{"formula": "a-In–Ga–Zn–O with cation ratio In:Ga:Zn = 2:1:2", "case": "Ga atom (neighbours O at 1.79, 1.82, 1.84 and 1.90 Å; nearest metal In at 2.83 Å; 2.52 Å from the defect) at an O vacancy (charge +2; the missing O was bonded to 2 In, 1 Ga and 1 Zn; nearest metals Zn at 2.0 Å, Ga at 2.5 Å, In at 2.6 Å, In at 2.7 Å and Ga at 2.8 Å)", "xc": "r2SCAN ΔSCF", "remark": "not checked against measurements; a learned potential made the glass; without the cell's charged background, about 0.2 eV higher per unit of positive charge", "ΔEB(Ga 2p) with respect to the pristine-film Ga average [eV]": 0.27}
{"formula": "amorphous In-Ga oxide (In:Ga = 1:5)", "case": "Ga atom (neighbours O at 1.86, 1.88 and 1.92 Å; H at 1.54 Å; nearest metal Ga at 3.16 Å; 1.54 Å from the defect) at an O vacancy holding one H (charge -1; as H on metal; the missing O was bonded to 1 In and 2 Ga; nearest metals Ga at 1.7 Å, In at 1.9 Å, Ga at 2.1 Å, Ga at 3.1 Å and Ga at 3.6 Å)", "xc": "HSE06 ΔSCF on r2SCAN geometries", "remark": "not checked against measurements; a learned potential made the glass; metals trap two of the electrons, and in HSE06 such forms are almost never as stable as charge +1; without the cell's charged background, about 0.2 eV higher per unit of positive charge", "ΔEB(Ga 2p) with respect to the pristine-film Ga average [eV]": -0.28}
{"formula": "amorphous Al2O3 on amorphous In3GaZn2O8", "case": "Ga atom (bonded to 4 O at 1.86 to 1.89 Å; 2.9 Å from the defect's centre; 1.2 Å into the amorphous In3GaZn2O8 from the interface) at an O vacancy (charge +2; 1.1 Å into the amorphous In3GaZn2O8 from the interface) in a stack", "xc": "HSE06 ΔSCF", "remark": "atoms' shifts narrowly missed their lab check; one small model of the interface; includes a wider rearrangement of the stack", "Ga 2p CLS vs. the same atom with the defect absent [eV]": 0.69}
{"formula": "a-In–Ga–Zn–O with cation ratio In:Ga:Zn = 2:3:1", "case": "Ga atom (neighbours O at 1.85, 1.86, 1.93 and 1.94 Å; H at 1.87 Å; nearest metal Zn at 2.86 Å; 1.87 Å from the defect) at interstitial H (charge -1; as H on metal; nearest metals Ga at 1.9 Å, In at 1.9 Å, Ga at 3.0 Å, Ga at 3.2 Å and Ga at 3.3 Å)", "xc": "LAK ΔSCF on r2SCAN geometries", "remark": "not checked against measurements; a learned potential made the glass; usually not the lowest form at this charge; without the cell's charged background, about 0.2 eV higher per unit of positive charge", "ΔEB(Ga 2p) with respect to the pristine-film Ga average [eV]": -0.08}
{"formula": "gallium monoarsenide (GaAs)", "case": "(Si_Ga–As_Ga) defect complex, charge +1, atom: Ga with 4 As at 2.43 to 2.49 Å, 4.0 Å from the defect", "xc": "HSE06 ΔSCF on r2SCAN geometries", "remark": "such values missed their lab check, which had only other elements; one k-point can split like atoms by about 0.3 eV", "Ga 2p XPS chemical shift relative to the defect-free host [eV]": 0.35}
{"formula": "amorphous oxide of In and Ga in the atomic ratio 1:1", "case": "Ga atom (neighbours O at 1.81, 1.89 and 1.91 Å; H at 1.61 Å; nearest metal In at 2.97 Å; 1.61 Å from the defect) at an O vacancy holding one H (charge -1; as H on metal; the missing O was bonded to 3 In and 1 Ga; nearest metals Ga at 1.9 Å, In at 2.4 Å, In at 2.6 Å, In at 2.7 Å and In at 3.1 Å)", "xc": "r2SCAN ΔSCF", "remark": "not checked against measurements; a learned potential made the glass; it may ionize in a larger cell; metals trap two of the electrons, and in HSE06 such forms are almost never as stable as charge +1; includes a lasting rearrangement of the glass; without the cell's charged background, about 0.2 eV higher per unit of positive charge", "ΔEB(Ga 2p) with respect to the pristine-film Ga average [eV]": 0.05}
{"formula": "amorphous oxide of Ga and Zn in the atomic ratio 1:5", "case": "Ga atom (neighbours O at 1.80, 1.85, 1.88 and 1.90 Å; nearest metal Zn at 3.07 Å; 2.41 Å from the defect) at interstitial H (charge +1; as a hydroxyl; nearest metals Ga at 2.4 Å, Zn at 2.4 Å, Zn at 2.5 Å, Ga at 2.6 Å and Zn at 2.7 Å)", "xc": "r2SCAN ΔSCF", "remark": "not checked against measurements; a learned potential made the glass; without the cell's charged background, about 0.2 eV higher per unit of positive charge", "ΔEB(Ga 2p) with respect to the pristine-film Ga average [eV]": 0.35}
{"formula": "a-In–Ga–Zn–O with cation ratio In:Ga:Zn = 2:1:3", "case": "Ga atom (with a share of the trapped electrons; neighbours O at 1.83, 1.94 and 1.98 Å; nearest metal In at 2.72 Å; 3.02 Å from the defect) at an O vacancy (charge 0; the missing O was bonded to 2 In, 1 Ga and 1 Zn; nearest metals In at 2.3 Å, In at 2.4 Å, Zn at 2.5 Å, Ga at 3.0 Å and Zn at 3.2 Å)", "xc": "r2SCAN ΔSCF", "remark": "not checked against measurements; a learned potential made the glass", "ΔEB(Ga 2p) with respect to the pristine-film Ga average [eV]": -0.37}